Within r2SCAN+rVV10, the (110) surface of BeTe in F-43m is found to have a VBM depth below vacuum of 5.48 eV. Within r2SCAN meta-GGA, α-BiB<sub>3</sub>O<sub>6</sub> (species: O2) is found to have a reaction energy for O<sub>2</sub> evolution of 5.32 eV per molecule and a first-step weight loss due to O<sub>2</sub> release of 7.1 %. Sr<sub>4</sub>PbAs<sub>4</sub>(110) surface in P-43n was studied in r2SCAN+rVV10, where its VBM depth below vacuum equals 3.31 eV. parkerite-type Rh<sub>3</sub>Bi<sub>2</sub>S<sub>2</sub> was studied in r2SCAN meta-GGA, where its E<sub>form</sub> equals -0.42 eV atom⁻¹. Within r2SCAN meta-GGA, Fe<sub>2</sub>Co<sub>2</sub>Ge in R-3m is found to have a ρ of 8.63 g/cm^3, an energy relative to competing phases of 54 meV atom⁻¹, a cohesive energy of the solid of 4.66 eV atom⁻¹ and an electronic DOS g(E<sub>F</sub>) of 0.44 per eV per atom. Within r2SCAN meta-GGA, HfPtGa in P-62c is found to have a bulk modulus of 179 GPa. Li2SrP2 in I4/mmm was studied in the study of doping limits (r2SCAN, against HSE06's band edges), where its n-type dopability limit below the conduction-band minimum (CBM) equals -0.261 eV and its Fermi-level limit for hole doping, measured upward from the top of the valence band equals -1.25 eV. Within r2SCAN meta-GGA, CaZn2Ge2 in I4/mmm is found to have a magnetization M of 0.00 μB per atom. MgB2O4 in C2/c was studied in HSE06 hybrid DFT, where its E<sub>form</sub> equals -2.63 eV atom⁻¹. MnNb<sub>3</sub>S<sub>6</sub> in P6<sub>3</sub>22 was studied in r2SCAN meta-GGA, where its maximum on-site magnetic moment equals 4.13 μ_B, its magnetic polarization J equals 0.27 T, its magnitude of the spin polarization at the Fermi level equals 55 % and its magnetic energy difference ΔE = E<sub>other</sub> − E<sub>FM</sub> (lowest-energy other order) equals 19 meV per magnetic atom. Within r2SCAN+rVV10, Ba<sub>2</sub>Sb<sub>3</sub>(10-2) surface in P2<sub>1</sub>/c is found to have an E<sub>surf</sub> of 0.55 J m⁻². Within r2SCAN+rVV10, Pb<sub>15</sub>IrTe<sub>24</sub> in P1 is found to have a magnetization M of 0.00 μB per atom. Within r2SCAN+rVV10, ZnSb2O4 in P42/mbc is found to have a shear modulus μ of 17 GPa and an E of 45 GPa. β-SrGe(PO<sub>4</sub>)<sub>2</sub>(11-2) surface was studied in r2SCAN+rVV10, where its depth of the conduction band minimum below the vacuum level in semilocal DFT equals 2.98 eV and its VBM depth below vacuum (semi-local functional) equals 8.29 eV. PbTeO3 in P41 was studied in r2SCAN+rVV10, where its ρ equals 7.63 g/cm^3, its energy relative to competing phases equals -13 meV atom⁻¹ and its cohesive energy of the solid equals 4.10 eV atom⁻¹. When PbTeO3 (tetragonal) is measured, the density is 7.531 g/cm³ (calculated from X-ray cell). Cu<sub>8</sub>Ge<sub>3</sub> in P2<sub>1</sub>/m was studied in r2SCAN+rVV10, harmonic, where its softest optical mode frequency at the Γ point (r2SCAN, negative for an unstable mode) equals 46 cm^-1, its highest Γ-point phonon frequency without LO-TO splitting (r2SCAN) equals 239 cm^-1, its softest cell-doubling zone-boundary phonon in r2SCAN (imaginary frequencies given as negative) equals 25 cm^-1, its frequency of the most unstable phonon mode from r2SCAN (negative, or 0 if all modes are stable) equals 0 cm^-1, its highest phonon frequency calculated with r2SCAN equals 239 cm^-1 and its average phonon frequency (r2SCAN) equals 147 cm^-1. Cu3Au-type TiIr<sub>3</sub>(111) surface was studied in r2SCAN meta-GGA (remark: on (111), with the saddle 0.36 eV below the gas), where its DFT-r2SCAN reaction barrier for H<sub>2</sub>O dissociation starting from the free molecule and clean surface equals 0.00 eV. Within r2SCAN meta-GGA, Cu2O in Fm-3m (no spin) is found to have a ρ of 7.20 g/cm^3, a cohesive energy of the solid of 3.48 eV atom⁻¹ and an electronic DOS g(E<sub>F</sub>) of 1.064 per eV per atom. In the lab, Cu2O (Pn-3m) shows a cohesive energy of 3.8 eV per atom (heat of atomization of crystalline solid). In the lab, Cu2O (cubic, Pn-3m) shows a density of 6 g/cm³. Within HSE06 hybrid DFT, Sr<sub>3</sub>(BO<sub>3</sub>)<sub>2</sub> in C2/m is found to have a calculated minimum direct energy gap of 5.14 eV. Within r2SCAN meta-GGA, LaTiO<sub>2</sub>N(103) surface in I2<sub>1</sub>2<sub>1</sub>2<sub>1</sub> is found to have a VBM depth below vacuum of 4.72 eV. Within HSE06 hybrid DFT, RaSn3O4 in P-62c is found to have a calculated minimum direct energy gap of 2.58 eV and a calculated band gap with SOC of 2.56 eV. Within r2SCAN+D4, AgCdBr<sub>3</sub> in P2<sub>1</sub> is found to have a shear modulus μ of 3 GPa and an E of 9 GPa. Within HSE06 hybrid DFT, CaBi<sub>3</sub>O<sub>6</sub> in C2/c is found to have a calculated minimum direct energy gap of 2.14 eV. Hf3SnN in Cmcm was studied in r2SCAN meta-GGA, where its magnetization M equals 0.00 μB per atom. Mg<sub>3</sub>Te<sub>2</sub>Se in Cmc2<sub>1</sub> was studied in HSE06 hybrid DFT, where its calculated minimum direct energy gap equals 3.37 eV and its calculated band gap with SOC equals 3.13 eV. Within r2SCAN+rVV10, AgCd<sub>2</sub>GaTe<sub>4</sub> in I-42m is found to have a ρ of 5.86 g/cm^3, an energy relative to competing phases of 6 meV atom⁻¹ and a cohesive energy of the solid of 2.76 eV atom⁻¹. SnV<sub>2</sub>O<sub>6</sub> in P-31m was studied in r2SCAN+rVV10, where its bulk modulus equals 230 GPa. CeCrF<sub>6</sub> in P312 was studied in r2SCAN+U (remark: the magnetic order is undecided), where its magnetization M equals 0.50 μB per atom. NdPtSb in P6<sub>3</sub>mc was studied in r2SCAN meta-GGA, where its average volume per atom equals 24.4 Å³ per atom. NdSb3Se6 in P21/m was studied in r2SCAN+rVV10, where its inter-chain binding energy per unit length equals 648 meV/Å. Ag<sub>2</sub>CuSbS<sub>4</sub> in I-4 was studied in HSE06 hybrid DFT, where its calculated minimum direct energy gap equals 0.86 eV and its calculated band gap with SOC equals 0.86 eV. Within the study of a defect (r2SCAN+rVV10, against HSE06's band edges), an interstitial As atom (As<sub>i</sub>) in In<sub>3</sub>GaSb<sub>4</sub> in I-42m is found to have an energy of formation of the defect with the Fermi energy at the gap centre, in the growth limit that favours it of 2.47 eV and an interstitial formation energy at mid-gap (elemental reference) of 2.00 eV.